DFT results

We ran r²SCAN with HSE06 band edges on interstitial Sm in SmOF (R-3m) (in the growth that favours it most) and found that its formation energy with Fermi level in mid gap is 1.20 eV.
When the Al(Zn) defect in orthorhombic Zn₂VN₃ (Cmc2₁, No. 36) (chemical potentials set by the host's decomposition products) is calculated with r²SCAN with HSE06 band edges (remark: further charges may be stable), the formation energy with Fermi level in mid gap is -0.25 eV.
We ran r²SCAN with HSE06 band edges on the W(Nb) defect in triclinic Bi₇Nb₃O₁₈ (P1, No. 1) (Wyck. 1a, frac. coords. 0.83 0.64 0.79, most defect-favoring growth limit) (remark: further charges may be stable) and found that its formation energy with Fermi level in mid gap is -0.24 eV.
When Nb on Mo's site in Bi14Mo5O36 (C2) (site 4c at 0.16 0.52 0.9, in the growth that favours it most) is calculated with r²SCAN with HSE06 band edges (remark: further charges may be stable), the formation energy with Fermi level in mid gap is 0.18 eV.
We ran r²SCAN with HSE06 band edges on interstitial Ti in In2TiO5 (Pnma) (in the growth that favours it most) (remark: further charges may be stable) and found that its formation energy with Fermi level in mid gap is -2.25 eV.
We ran r²SCAN with HSE06 band edges on Mn on Zn's site in RbNaZn2P2 (P-3m1) (in the growth that favours it most) and found that its formation energy with Fermi level in mid gap is 0.96 eV.
We ran r²SCAN+rVV10 with HSE06 band edges on F on O's site in Ba2OSe (Pmn21) (in the growth that favours it most) (remark: further charges may be stable) and found that its formation energy with Fermi level in mid gap is -0.86 eV.
We ran r²SCAN with HSE06 band edges on Gd on Zn's site in Zn3Se2S (Cc) (site 4a at 0 0.08 0, in the growth that favours it most) and found that its formation energy with Fermi level in mid gap is 1.28 eV.
We ran r²SCAN+rVV10 with HSE06 band edges on Sb on Mo's site in 2H-MoS2 (P63/mmc) (in the growth that favours it most) (remark: further charges may be stable) and found that its formation energy with Fermi level in mid gap is 3.17 eV.
When the Zr(Hf) defect in triclinic Hf₇ZrO₁₆ (P1, No. 1) (Wyck. 1a, frac. coords. 0.02 0.02 0.5, most defect-favoring growth limit) is calculated with r²SCAN with HSE06 band edges (remark: further charges may be stable), the formation energy with Fermi level in mid gap is -0.01 eV.
When the W(Nb) defect in monoclinic CuNbO₃ (P2₁/c, No. 14) (at the defect's most favorable μ limit) is calculated with r²SCAN with HSE06 band edges (remark: further charges may be stable), the formation energy with Fermi level in mid gap is 0.54 eV.
When the Ni(Ti) defect in orthorhombic SrTiO₃ (Imma, No. 74) (at the defect's most favorable μ limit) is calculated with r²SCAN with HSE06 band edges (remark: further charges may be stable; By its imaginary polar vibration the perfect crystal would distort at 0 K, and these numbers are for the undistorted form), the formation energy with Fermi level in mid gap is 0.21 eV.
We ran r²SCAN with HSE06 band edges on the F(O) defect in trigonal Na₁₄Cd₂O₉ (P3̄, No. 147) (Wyck. 1a, frac. coords. 0 0 0, most defect-favoring growth limit) (remark: further charges may be stable) and found that its formation energy with Fermi level in mid gap is -0.10 eV.
When the F(O) defect in trigonal BaZnO₂ (P3₁21, No. 152) (at the defect's most favorable μ limit) is calculated with r²SCAN with HSE06 band edges (remark: further charges may be stable), the formation energy with Fermi level in mid gap is 0.22 eV.
We ran r²SCAN with HSE06 band edges on the Beᵢ defect in orthorhombic Cd₂BeO₃ (Cmc2₁, No. 36) (at the defect's most favorable μ limit) (remark: further charges may be stable) and found that its formation energy with Fermi level in mid gap is 0.44 eV.
When the Mn(Ga) defect in zinc-blende GaSb (F4̄3m, No. 216) (at the defect's most favorable μ limit) is calculated with r²SCAN+rVV10 with HSE06 band edges, the formation energy with Fermi level in mid gap is 0.64 eV.
We ran r²SCAN with HSE06 band edges on the Cl(O) defect in ε-Ag₂V₄O₁₁ (C2/m, No. 12) (Wyckoff position 4i (0.18, 0, 0.02), chemical potentials set by the decomposition products) (remark: further charges may be stable) and found that its formation energy with Fermi level in mid gap is 0.65 eV.
When the Cl(O) defect in cubic MgCd₃O₄ (P4̄3m, No. 215) (at the defect's most favorable μ limit) is calculated with r²SCAN with HSE06 band edges (remark: further charges may be stable), the formation energy with Fermi level in mid gap is -0.82 eV.
When the Ta(Sr) defect in monoclinic Sr₂TaN₃ (C2/c, No. 15) (8f (0.23, 0.12, 0.42), growth conditions giving the lowest defect formation energy) is calculated with r²SCAN with HSE06 band edges, the formation energy with Fermi level in mid gap is 0.81 eV.
When the Cl(O) defect in rhombohedral MgCdO₂ (R3m, No. 160) (Wyck. 3a, frac. coords. 0 0 0.37, most defect-favoring growth limit) is calculated with r²SCAN with HSE06 band edges (remark: further charges may be stable), the formation energy with Fermi level in mid gap is -0.13 eV.
When the F(O) defect in monoclinic Ca₂LaNbO₆ (Pc, No. 7) (Wyck. 2a, frac. coords. 0.97 0.47 0.81, most defect-favoring growth limit) is calculated with r²SCAN with HSE06 band edges (remark: further charges may be stable), the formation energy with Fermi level in mid gap is -0.79 eV.
When the Nb(Ta) defect in B-Ta₂O₅ (at the defect's most favorable μ limit) is calculated with r²SCAN with HSE06 band edges (remark: further charges may be stable), the formation energy with Fermi level in mid gap is 0.11 eV.
When the S(N) defect in tetragonal BaHfN₂ (P4/nmm, No. 129) (Wyckoff position 2c at (0.25, 0.25, 0.68), growth conditions giving the defect its lowest formation energy) is calculated with r²SCAN with HSE06 band edges (remark: further charges may be stable), the formation energy with Fermi level in mid gap is 0.82 eV.
When the C(O) defect in monoclinic Hf₃O₃N₂ (Cm, No. 8) (Wyck. 2a, frac. coords. 0.17 0 0.87, most defect-favoring growth limit) is calculated with r²SCAN with HSE06 band edges (remark: further charges may be stable), the formation energy with Fermi level in mid gap is 2.82 eV.